Calculated properties

compound  case  method  remark  result
rearranged form of bare monoclinic HfO2(001), after replacing 11.4 O per nm² by S  reaction O(surface) + 1/2 S2(g) → S(surface) + 1/2 O2(g), A = 1.05 nm² per surface cell  RPBE//r2SCAN+rVV10  not checked against measurements; a rebuilt layer, which a real surface needn't reach  mean reaction energy between zero coverage and this coverage 2.10 eV
Cl-exchanged Si(100)-(2×1):H (one H per dimer atom) with 5.1 H per nm² converted to Cl  reaction H(surface) + 1/2 Cl2(g) → Cl(surface) + 1/2 H2(g), A = 1.18 nm² per surface cell  rev-vdW-DF2//r2SCAN+rVV10  r2SCAN+rVV10 missed its lab check on metals  mean reaction energy between zero coverage and this coverage -1.68 eV
initially bare AlN(10-10), after replacing 4.3 N per nm² by 3 Br each  reaction N(surface) + 3/2 Br2(g) → 3 Br(surface) + 1/2 N2(g), 0.93 nm² cell  HSE06//r2SCAN+rVV10  not checked against measurements; a rebuilt layer, which a real surface needn't reach  mean reaction energy between zero coverage and this coverage -3.30 eV
Cu(110) slab, initially bare, with Br surface coverage of 2.8 atoms per square nanometre  reaction 1/2 Br2(g) → Br(surface), A = 0.72 nm² per surface cell  RPBE//r2SCAN+rVV10  r2SCAN+rVV10 missed its lab check  mean reaction energy between zero coverage and this coverage -1.63 eV; coverage-averaged reaction energy, 1.4 nm⁻² → this coverage -1.63 eV
initially bare Al(111), after adsorbing 7.3 Br per nm²  reaction HBr(g) → Br(surface) + 1/2 H2(g), 0.83 nm² cell  r2SCAN+rVV10  this method missed its lab check; a rebuilt layer, which a real surface needn't reach  mean reaction energy between zero coverage and this coverage -1.38 eV
initially bare amorphous Al$_2$O$_3$ surface after substitution of 2 F for each of 0.9 O atoms per nm²  reaction O(surface) + F2(g) → 2 F(surface) + 1/2 O2(g), A = 1.11 nm² per surface cell  HSE06//r2SCAN+rVV10  not checked against measurements; a rebuilt layer, which a real surface needn't reach; one patch of a glass that a learned potential made; the slab may be too thin  mean reaction energy between zero coverage and this coverage -6.12 eV
Pt(111) slab, initially bare, with Br surface coverage of 1.2 atoms per square nanometre  reaction HBr(g) → Br(surface) + 1/2 H2(g), A = 0.80 nm² per surface cell  RPBE//r2SCAN+rVV10  r2SCAN+rVV10 missed its lab check; r2SCAN+rVV10's magnetism here may be an artefact  mean reaction energy between zero coverage and this coverage -0.48 eV
reconstructed clean β-Si$_3$N$_4$(0001) surface after replacement of 5.3 N atoms per nm² with 3 F each  reaction N(surface) + 3/2 F2(g) → 3 F(surface) + 1/2 N2(g), A = 1.50 nm² per surface cell  RPBE//r2SCAN+rVV10  not checked against measurements; a rebuilt layer, which a real surface needn't reach; its edge-sharing tetrahedra may be unusually reactive  mean reaction energy between zero coverage and this coverage -11.99 eV
initially adsorbate-free β-Ga$_2$O$_3$(010) surface in a rearranged configuration, at an adsorbed HF loading of 15.3/nm²  reaction HF(g) → HF(surface, split or whole), A = 1.37 nm² per surface cell  HSE06//r2SCAN+rVV10  not checked against measurements; a rebuilt layer, which a real surface needn't reach  mean reaction energy between zero coverage and this coverage -1.19 eV; coverage-averaged reaction energy, 10.2 nm⁻² → this coverage -0.65 eV
1L-MoS$_2$ after adsorption of 11.5 F/nm²  reaction 1/2 F2(g) → F(surface), A = 1.40 nm² per surface cell  rev-vdW-DF2//r2SCAN+rVV10  not checked against measurements; a rebuilt layer, which a real surface needn't reach; its electronic state is in doubt  mean reaction energy between zero coverage and this coverage -1.89 eV; coverage-averaged reaction energy, 5.7 nm⁻² → this coverage -1.99 eV